DFT results

Q: What does HISS give for an H-containing Si vacancy near the interface of Si3N4 on (001) Si (Si side of interface 1, d = 3.8 Å) (remark: one site in one model; the defect moves or rebonds away from this site; includes a wider rearrangement of the stack; the carrier is trapped on other atoms nearby; the passivant doesn't stay bonded at the defect; not checked against measurements)?
A: The dissociation energy to release a free H atom with the Fermi level at midgap of Si (positive if bound) is 2.51 eV.

Task: estimate the HSE06 on r2SCAN geometries result for an O atom (bonded to 2 In and 1 Ga; 3.18 Å from the defect) at an O vacancy holding one H (charge +1; as H on metal; the missing O was bonded to 1 In and 2 Ga; nearest metals Ga at 1.7 Å, In at 2.2 Å, Ga at 2.4 Å, In at 3.2 Å and Ga at 3.6 Å) in indium gallium oxide (amorphous, 1 In per 2 Ga) (remark: such values missed their lab check; a learned potential made the glass).
Answer: ¹⁷O quadrupolar coupling constant C_Q 5.55 MHz

Q: What does r2SCAN+rVV10 give for an N atom (bonded to 2 C and Mo; accepting an H bond from O) of intact adsorbed Mo(NMe2)4 on a-HfO2 (6.7 OH/nm²) (0.84 nm⁻² coverage) (remark: one small patch, and a learned potential made the glass; a lower magnetic state wasn't used; at best metastable, as a reacted form is lower)?
A: The bond length d(N-C) is 1.46 angstrom, the bond length d(N-Mo) is 2.12 angstrom, the r(H···A) as hydrogen-bond acceptor from O–H is 1.62 angstrom and the height along the surface normal, measured from the adsorbate-free slab's topmost heavy atom is 0.6 angstrom.

Task: estimate the r2SCAN+rVV10//rev-vdW-DF2 result for the dissociation of adsorbed CH3CH(CH3)OH into adsorbed CH3CH(CH3)O and H on CO-precovered Mo(110) (10.7 CO per nm²) (A = 1.12 nm²) (remark: the same calculation in rev-vdW-DF2 missed its lab check on clean surfaces' barriers).
Answer: activation energy from the adsorbed reactant 0.65 eV and transition-state energy relative to the gas-phase reactant 0.39 eV

Task: estimate the HISS result for near-interface V_O in a Hf0.5Zr0.5O2/SiO2/Si(001) heterostructure (0.1 Å into the amorphous Hf0.5Zr0.5O2 from interface 2, the first interface of SiO2 with Hf0.5Zr0.5O2, at a site bonded to 1 Si + 2 Zr, Fermi level at the VBM of Si, against O2 molecules) (remark: one site in one model; not converged with the cell's size; not checked against measurements).
Answer: E^f (q = 0) 5.99 eV and E^f (q = -1) 7.51 eV

Task: estimate the r²SCAN result for an O atom (bonded to 3 In and 1 Zn; 3.01 Å from the defect) at an O vacancy with one H 2.9 Å away (charge -1; as H on metal; the missing O was bonded to 2 Ga and 1 Zn; the metals nearest to the vacant site are In at 2.1 Å, In at 2.1 Å, Zn at 2.2 Å, Zn at 3.3 Å and Ga at 3.4 Å) in amorphous In-Ga-Zn oxide (In:Ga:Zn = 2:1:2) (remark: not checked against measurements; a learned potential made the glass; it may ionize in a larger cell; metals trap two of the electrons, and in HSE06 such forms are almost never as stable as charge +1; includes a lasting rearrangement of the glass; without the cell's charged background, about 0.2 eV higher per unit of positive charge; with the core hole its sign may differ).
Answer: initial-state O 1s core-level shift (CLS) from the mean O binding energy in the defect-free film 0.07 eV and O 1s binding energy shift in the initial-state approximation, relative to the same atom without the defect 0.22 eV

Q: What does rev-vdW-DF2 give for a 6-layer stack of WS2 in AbA BcB CaC AbA CaC BcB stacking (registry given bottom first, anions in caps) (remark: not checked against measurements)?
A: The change in average atomic-site electrostatic potential from layer 1 to layer 2 (numbered from the bottom up) is -52.2 mV, the change in average atomic-site electrostatic potential from layer 2 to layer 3 (numbered from the bottom up) is -61.0 mV, the change in average atomic-site electrostatic potential from layer 3 to layer 4 (numbered from the bottom up) is -60.2 mV, the change in average atomic-site electrostatic potential from layer 4 to layer 5 (numbered from the bottom up) is 60.1 mV and the change in average atomic-site electrostatic potential from layer 5 to layer 6 (numbered from the bottom up) is 52.2 mV.

Task: estimate the r²SCAN result for Si on C's site near the interface of nitrided SiO2 on the polar faces of 4H-SiC (0.7 Å into the 4H-SiC from interface 1, the Si face, (0001), of 4H-SiC against nitrided SiO2, at a site bonded to 4 Si) (remark: one site in one model; includes a wider rearrangement of the stack; the same calculation in HSE06 missed its lab check).
Answer: U_eff (q = +1) 1.42 eV

Task: estimate the r2SCAN-D4//ωB97X-D3(BJ) result for the gas-phase dissociative ionization e⁻ + GaCl2(iPr-amd) → GaCl(iPr-amd) + Cl⁺ + 2 e⁻ (iPr-amd: N,N'-diisopropylacetamidinato) (remark: not checked against measurements).
Answer: Eth (thermochemical, 0 K) 17.52 eV

Q: What does HSE06 ΔSCF on r2SCAN+rVV10 geometries give for a surface Ge atom (bonded to 3 Ge, and to In of the adsorbate; 0.1 Å above the adsorbate-free surface's top heavy atom) beside the adsorbed product of the step Ge-H* + InMe3 → Ge-InMe2* + CH4 on 2×1-reconstructed Ge(100) slab with both atoms of every dimer singly H-terminated (0.78 nm⁻² coverage) (remark: its lab check passed, but had no case like this; a 3p hole stands in for the 3d one; the product may have lower forms)?
A: The binding energy Eb of the germanium 3d5/2 level with respect to the vacuum level of the surface without adsorbates (calibrated to one measured line) is 33.51 eV and the ΔBE(Ge 3d5/2) vs. the substrate peak is -0.19 eV.

Task: estimate the PBEsol on HSE06 geometries result for the C_O-Y_Zr associate in baddeleyite (zirconium(IV) oxide) (charge 0, spin 1/2, on the O site with 3 Zr at a mean 2.09 Å, about C1 symmetry, nucleus: C with 1 O at 1.44 Å, 2 Zr at 2.15 to 2.25 Å and 1 Y at 2.87 Å, part of the defect and with the most spin).
Answer: carbon-13 contact hyperfine coupling 54.4 MHz, anisotropic ¹³C HFC A_aniso (A∥ = A_iso + 2A_aniso) 55.3 MHz and Voronoi spin population of the atom 0.633 electrons

Q: What does optB88-vdW//rev-vdW-DF2 give for the reaction HfF* → Hf* + F* on Si-terminated HfSi(210) (axes b < c < a) (remark: this method puts whole depositions too far uphill)?
A: The surface reaction energy ΔE, each adsorbate in its own cell is 0.92 eV.

Q: What does GGA-PBEsol give for Cr at the Mo/TiN coincidence phase boundary, (110) plane of Mo against the Ti-terminated (111) plane of TiN (one impurity atom per 0.98 nm², near-coincidence match of 14:13 surface cells, in-plane rotation 0.8°, misfit accommodated by straining TiN 0.2% and -2.7%) (remark: not checked against measurements; an idealized interface, with no sites tried inside the TiN)?
A: The E_seg,min (from a bulk Mo substitutional site, negative if bound) is 0.03 eV.

Q: What does r2SCAN-D4//ωB97X-D3(BJ) give for the precursor complex for the gas-phase MoOCl3 + SiF2 → MoO(SiClF2)Cl2 insertion (S = 1/2) (remark: not checked against measurements)?
A: The ΔH_298 with respect to the isolated reactants is -50.2 kJ/mol.

Task: estimate the RPBE on rescaled rev-vdW-DF2 geometries result for outward diffusion of N at the Si/Ti-terminated TiSi(210) surface (axes b < c < a, the most weakly bound atom of an adsorbed layer of 10.3 N atoms/nm² (10 per cell), with the others left on the surface, from its most stable site up to 2.15 Å deep to that on the surface) (remark: not checked against measurements; the layer reconstructs the surface, and other reconstructions may be lower).
Answer: overall activation energy (no ZPE) 1.76 eV

Q: What does r2SCAN-D4/SMD//B3LYP-D4 give for the aqueous cleavage of the Si-Si bond of Si(SiH3)3-SiH3 (a cluster model of silicon) by F⁻ with NH4⁺ (3 further explicit waters, etchant at 1 mol/L, its parts already together, direct path with no adduct) (remark: this method missed its lab check; the change with temperature is unreliable)?
A: The log10 of the Eyring rate constant per bond (s⁻¹) at 80 °C and 1 M preassociated etchant is -9.5.

Q: What does PBE0-D3(BJ)//ωB97X-D3(BJ) give for Pt(acac)2(g) + O(g) → Pt(CH3C(O)CHC(CH2)O)(acac)(g) + OH(g) (acac: acetylacetonate) (remark: the same calculation in ωB97M-V missed its lab check on transition metals' reaction enthalpies)?
A: The heat of reaction ΔH at 298 K is -44.6 kJ/mol.

Q: What does r2SCAN+rVV10 give for the reaction Si-O + HCl → Si-Cl + H-O of one molecule with one Si-O bond in amorphous MgSiO3 (at one 1.62 Å bond picked as typical, with the attacked Si bonded to 4 O, and the leaving O to 1 Si and 2 Mg at angles of 97° and 129° to the bond) (remark: this method missed its lab check on reaction energies; a learned potential made the glass; other bonds change too; the search is unsure in glasses with a metal; the molecule splits at another bond first)?
A: The ΔrG at 25 °C and gas partial pressures of 1 bar each is 2.87 eV, the ΔrG at 400 °C and gas partial pressures of 1 bar each is 3.48 eV and the ΔrG at 900 °C and gas partial pressures of 1 bar each is 4.28 eV.

Task: estimate the LDA on r2SCAN+rVV10 geometries result for a ferroelectric Pca2_1 HfO2(001) film sandwiched between Mo(110) electrodes under short-circuit conditions (8 cation planes thick, bcc Mo strained to fit the film, abrupt single-domain model, polarization counted from cubic fluorite, with 1 O removed for each outermost cation at its top interface) (remark: not checked against measurements; an energy is sensitive to the k-mesh).
Answer: energy asymmetry between the polar states, E(Pup) − E(P_down) 0.34 J/m^2

Q: What does r²SCAN give for an extra Ni atom in amorphous ZrO2 (charge +2, mean over cells) (remark: not checked against measurements; a learned potential made the glass; a lower path may be missing; an electronic state is unsure)?
A: The migration barrier over 10 Å from the lowest-energy site is 3.07 eV.

Task: estimate the DD-PBE0 on HSE06 geometries result for the O_N-Zr_Al associate in wurtzite aluminium nitride (space group P63mc) (charge -1, spin 1/2, about Cs symmetry, nucleus: Al with 4 N at 1.87 to 1.89 Å, 2.95 Å from the atom with the most spin, mean of 2 alike) (remark: the isotropic part lacks core polarization).
Answer: a_iso(²⁷Al) 6.57 MHz and ²⁷Al dipolar hyperfine coupling b (A∥ = a_iso + 2b) 0.99 MHz

Q: What does RPBE//rev-vdW-DF2 give for dissociation of adsorbed SiH3Cl into SiH2Cl* and H* on Si-terminated MoSi2(112) (tetragonal phase) bearing 2.4 (CH3)3CN per nm² (A = 1.65 nm²) (remark: not checked against measurements)?
A: The surface reaction energy ΔE, each adsorbate in its own cell is -0.37 eV.

Q: What does r2SCAN+rVV10 give for the etch step (*Si)(*SiH)2SiH + Br2(g) → (*Si)(*SiH)2SiBr + HBr(g) (Br2 replacing H) on Si(110), with one H on each top Si atom (1.25 nm² cell)?
A: The Δμ per cell along the outward normal (final minus initial surface, any gaseous product removed) is -0.12 e Å.

Task: estimate the r²SCAN result for the point defect W_i in cubic boron monoarsenide (space group F-43m) (neutral charge state) (remark: rough, as a distortion around the defect is nearly unstable).
Answer: spring constant for stretching between tungsten and the closest boron atom 7.5 eV/Å², W–B stretching force constant for the 2nd to 4th nearest B atoms 7.5 eV/Å² and radial force constant kr between W and each of its 6 nearest As neighbours 9.1 eV/Å²

Task: estimate the harmonic transition-state theory on r2SCAN+rVV10//rev-vdW-DF2 result for the reaction SiH2I2* → SiH2I* + I* on Ni-terminated δ-Ni2Si(100) (axes b < a < c) precovered with 5.7 I per nm² (A = 1.05 nm²) (remark: the same calculation in rev-vdW-DF2 missed its lab check on clean surfaces' barriers; an adsorbed state may be short-lived; a lower path, on which other bonds change too, may exist).
Answer: lg(k_fwd/s⁻¹) at 200 °C 5.5, lg(k_fwd/s⁻¹) at 300 °C 6.7, lg(k_fwd/s⁻¹) at 400 °C 7.6 and log10 kb (s⁻¹ per site, unit coverages) at 300 °C 1.9

Task: estimate the r2SCAN+rVV10//rev-vdW-DF2 result for the reaction SiH3CH3* → CH3* + SiH3* on Si-terminated C54-TiSi2(111) precovered with 10.3 CH3 per nm² (1.36 nm² cell) (remark: the same calculation in rev-vdW-DF2 missed its lab check on clean surfaces' barriers; the surface itself rearranges; the layer rearranges into a lower form than its reference; the layer has a lower arrangement that the search missed; counts from the reactant's rearranged layer; may include a further rebuilding of the surface; the barrier may be too low, as DFT didn't follow the whole path).
Answer: activation energy from the adsorbed reactant 3.09 eV

Task: estimate the r²SCAN result for a Ga atom (with a share of the trapped electrons; neighbours O at 1.81, 1.92 and 1.95 Å; nearest metal Ga at 2.45 Å; 4.79 Å from the defect) at interstitial H (charge -1; as a hydroxyl; nearest metals Ga at 2.4 Å, Ga at 2.5 Å, Ga at 2.7 Å, Ga at 2.9 Å and Ga at 3.2 Å) in amorphous Ga2O3 (remark: such values missed their lab check; a learned potential made the glass; metals trap two of the electrons; includes a lasting rearrangement of the glass).
Answer: quadrupole interaction constant C_Q of the ⁷¹Ga nucleus 23.8 MHz and asymmetry ηQ of the quadrupole coupling tensor 0.68

Task: estimate the r2SCAN+rVV10//rev-vdW-DF2 result for Br transfer to the surface (TaBr5* → TaBr4* + Br*) on the Si-terminated TaSi2(10-12) slab with a preadsorbed Cl layer of 7.9 atoms nm⁻² (A = 1.53 nm²) (remark: the same calculation in rev-vdW-DF2 missed its lab check on clean surfaces' barriers; the surface itself rearranges; the layer rearranges into a lower form than its reference; counts from the reactant's rearranged layer; the top may be too high, as its layer is in a higher form than the reactant's; may include a further rebuilding of the surface).
Answer: activation energy from the adsorbed reactant 1.27 eV

Task: estimate the r2SCAN+rVV10 result for a free-standing (001) film of 6 cation layers cut from monoclinic (P21/c) HfO2 (2×1 cell, bare, doped with 1 Y for Hf and 1 interstitial H per 53 Å² cell, dopants in the second cation layer) (remark: not checked against measurements; includes a move of the H to the surface; the k-mesh can miss a band edge).
Answer: ionization energy (IE) on the side nearer the dopant atoms 6.38 eV, ionization energy (IE) on the side opposite the dopants 7.40 eV, electron affinity of the surface near the dopants 2.73 eV, electron affinity (EA) at the face farther from the dopants 3.75 eV and calculated band gap (counting any surface states) 3.6 eV

Q: What does PBEsol on HSE06 geometries give for the Mg_Si-Mg_Si associate in quartz (silicon(IV) oxide) (space group P3221) (charge -1, spin 1/2, about C1 symmetry, nucleus: Si with 4 O at 1.60 to 1.61 Å, 6.6 Å from the atom with the most spin)?
A: The Voronoi spin population of the atom is 0.000 electrons.

Task: estimate the optB88-vdW//rev-vdW-DF2 result for the formation of CHC* and H* from C2H2* on the Al/Rh-terminated RhAl(110) slab with Al preadsorbed at an areal density of 15.8 nm⁻² (A = 1.01 nm²) (remark: not checked against measurements; the surface itself rearranges; an adsorbed state may be short-lived).
Answer: surface reaction energy ΔE, each adsorbate in its own cell 0.53 eV

Task: estimate the r2SCAN+rVV10 result for an O atom (in C5H8InO3; bonded to H and In, and to In of the surface; donating an H bond to O) of the adsorbed product of the step O-In(acac)2* + H2O → O-In(OH)(acac)* + Hacac (earlier: In(acac)3 binds at O-H and loses acac as Hacac) on a-InGaZnO4 (6.9 OH/nm²) (0.86 nm⁻² coverage) (remark: one small patch, and a learned potential made the glass; the surface is metastable, as it has a lower form; the product may have lower forms).
Answer: bond length d(O-H) 0.97 angstrom, bond length d(O-In) 2.14 angstrom, d(O–In_surf) 2.18 angstrom, H···O hydrogen-bond length (as donor) 1.97 angstrom and height along the surface normal, measured from the adsorbate-free slab's topmost heavy atom 0.6 angstrom